compound	space group	case	theory	remark	result
baddeleyite (ZrO₂)	-	La_Zr–Sc_Zr complex, charge -1, spin 1/2, about C1 symmetry, nucleus: Zr with 7 O at 2.06 to 2.23 Å, 3.11 Å from the atom with the most spin	r2SCAN on HSE06 geometries	this charge is never the stable one; the isotropic part lacks core polarization; in a test radical the isotropic part was over 25% off the all-electron value	⁹¹Zr anisotropic hyperfine coupling constant b (A∥ = a + 2b) 0.26 MHz
an extra Sr atom in amorphous La2O3	-	charge +2, Fermi level at mid-gap, mean over cells' lowest sites	PBEsol on r2SCAN geometries	not checked against measurements; a learned potential made the glass; the glass settled further in some cells; this method may prefer other sites	solution energy relative to bulk Sr -4.78 eV; incorporation energy relative to an isolated Sr atom -6.59 eV
a-GaZnO (Ga:Zn = 1:2)	-	O atom (bonded to 2 Ga and 1 Zn; to 1 Ga and 2 Zn without the defect; 3.90 Å from the defect) at an O vacancy (charge +2; the missing O was bonded to 1 Ga and 2 Zn; nearest metals Zn at 1.9 Å, Ga at 2.2 Å, Zn at 2.6 Å, Ga at 3.2 Å and Ga at 3.9 Å)	r²SCAN	not checked against measurements; a learned potential made the glass; includes a lasting rearrangement of the glass; without the cell's charged background, about 0.2 eV higher per unit of positive charge; with the core hole its sign may differ	O 1s binding energy shift in the initial-state approximation, relative to the O mean in the pristine film 0.60 eV; change in the atom's initial-state O 1s binding energy on introducing the defect 0.74 eV
Ni(PF₃)₄_ad on the NiAl(110) facet terminated by both Al and Ni and already bearing PF₃ at a surface density of 1.8 nm⁻²	-	slab area 1.64 × 10⁻¹⁴ cm² per cell	rev-vdW-DF2	-	intramolecular Ni–P bond length of the adsorbed species 2.10 angstrom; intramolecular F–P bond length of the adsorbed species 1.58 angstrom
pristine Al(111) surface	-	reaction AlMe2(OiPr) → AlMe(OiPr)* + Me* (dissociative adsorption), slab model with a 1.10 nm² lateral cell	transition-state theory on RPBE//r2SCAN+rVV10	r2SCAN+rVV10 missed its lab check on barriers	log10 of the rate constant in s⁻¹ from the adsorbed state at 100 °C 4.2; log10 of the rate constant in s⁻¹ from the adsorbed state at 200 °C 6.0; log10 of the rate constant in s⁻¹ from the adsorbed state at 300 °C 7.2; log10 of the rate constant in s⁻¹ from the adsorbed state at 400 °C 8.1
beta-Ga₂O₃	-	C_O–V_O complex, at O sites with 3 Ga neighbors (average 1.91 Å) and 4 Ga neighbors (average 2.01 Å), spin moment 1 μB in the -1 charge state and 0 μB in the -2 charge state, with the -2 charge state in a metastable structure	HSE	one charge is never the lowest (negative U); the host also self-traps holes; such barriers missed their lab check, and real ones can be far lower	activation barrier for capture of a hole at charge -2, Marcus model 1.93 eV
Ga-doped tetragonal (P42/nmc) ZrO₂ with Ga on 6.25% of cation sites and compensating vacancies on 1.56% of O sites	-	polar-phase (111) in-plane lattice, ε_∥ = 0%, this phase in its lowest-energy epitaxial orientation, single quasirandom Zr₃₀Ga₂O₆₃ supercell	HSE06 on r2SCAN+rVV10 geometries	not checked against measurements	HOMO energy relative to the polar Pca2_1 film, anion-aligned -0.16 eV; conduction-band offset relative to the polar Pca21 film (anion-aligned) 0.21 eV
RuO₂	P4₂/mnm	B bound to the O vacancy	r2SCAN+rVV10 on rescaled r2SCAN geometries	not checked against measurements; run without spin, though r2SCAN would give the crystal moments	base-10 logarithm of the number of vacancies per host atom needed to bind half of the boron atoms at 100 °C -2.7; base-10 logarithm of the number of vacancies per host atom needed to bind half of the boron atoms at 400 °C -1.9; base-10 logarithm of the number of vacancies per host atom needed to bind half of the boron atoms at 800 °C -1.5
amorphous In-Ga-Zn oxide (In:Ga:Zn = 2:1:3)	-	O atom (of those within 4 Å) whose 1s level changes most at an O vacancy (charge 0)	LAK ΔSCF on r2SCAN geometries	not checked against measurements; a learned potential made the glass; some sites may ionize in a larger cell; some sites include a lasting rearrangement of the glass	site-averaged O 1s CLS (27 sites, site BE minus mean O BE in the defect-free film) -0.16 eV; lowest O 1s core-level shift among 27 sites, relative to the mean O 1s binding energy of the defect-free film -1.14 eV; O 1s core-level binding energy shift relative to the O average in the defect-free film (maximum over 27 sites) 0.59 eV; 1σ spread of the O 1s core-level binding-energy shift over 27 sites 0.44 eV; O 1s core-level binding energy shift relative to the O average in the defect-free film, averaged over the 3 sites bonded to 2 In and 1 Ga -0.04 eV; O 1s core-level binding energy shift relative to the O average in the defect-free film, averaged over the 4 sites bonded to 2 In and 2 Zn -0.37 eV
MFM capacitor at V = 0 (film: Pca21 ZrO₂ (001), both electrodes: W (110))	-	8 cation planes thick, bcc W strained to fit the film, abrupt single-domain model, polarization counted from cubic fluorite, with 1/2 O removed and 1/2 N added for each outermost cation at its top interface, polarized away from the top interface	PBEsol on r2SCAN+rVV10 geometries	the same calculation in HSE06 missed its lab check	electron SBH at the interface on the tail side of the polarization vector 1.22 eV; Φ_n (P pointing toward the interface) 1.62 eV; hole Schottky barrier height with polarization pointing away from the interface 2.63 eV; depth of the valence-band maximum below the electrode Fermi level (P toward the interface) 2.22 eV
Si₃N₄ on polar-face GaN	-	N atom (bonded to 2 Si at 1.73 to 1.76 Å and 1 Ga at 1.98 Å; 0.0 Å from the defect's centre; 1.3 Å into the amorphous Si3N4 from the interface at the Ga face (0001) of GaN) at an N dangling bond (backed by two Si and one Ga) (charge +1; 1.3 Å into the amorphous Si3N4 from the interface at the Ga face (0001) of GaN) in a stack	PBEsol ΔSCF on HSE06 geometries	atoms' shifts narrowly missed their lab check; one small model of the interface; includes a wider rearrangement of the stack	defect-induced shift in the N 1s binding energy of the same atom -0.91 eV; N 1s core-level shift in the initial-state approximation, with respect to the same atom in the absence of the defect -0.67 eV; screening part of the defect-induced N 1s core-level shift (same atom, with vs. without the defect) -0.24 eV
polar o-HfO₂ (011) (bulk Pmn2_1, free-standing slab, 5 cation layers)	-	indexed on a 3.4 × 5.1 × 3.8 Å cell, at -3% biaxial strain, bare, faces named by its polarization as cut	r2SCAN+rVV10	not checked against measurements; the film left that phase as it relaxed, and what it became depends on the search; the k-mesh can miss a band edge	IP of the P+ surface 7.24 eV; ionization energy (IE) at the face with negative polarization charge 7.24 eV; P+ surface electron affinity 2.75 eV; electron affinity E_vac − E_C on the side with negative bound polarization charge 2.75 eV; calculated VBM–CBM gap (counting any surface states) 4.5 eV